| Compound | System | Functional | Remark | A(¹⁹⁷Au) principal value (smallest in magnitude) [MHz] | Principal component of the ¹⁹⁷Au HFC tensor with the middle absolute value [MHz] | Largest-magnitude principal value of the ¹⁹⁷Au hyperfine tensor [MHz] | Core-polarisation part of the ¹⁹⁷Au Fermi-contact coupling [MHz] |
|---|---|---|---|---|---|---|---|
| monoclinic zirconia | Au atom occupying a Zr lattice site (Au_{Zr}), charge -2, spin 1/2, about C1 symmetry, nucleus: Au with 4 O at 2.06 to 2.22 Å, part of the defect and with the most spin | HSE06 | transition-metal guests' couplings missed their lab check; the orbital term is left out, and may be large | -168 | -176 | -249 | -99.7 |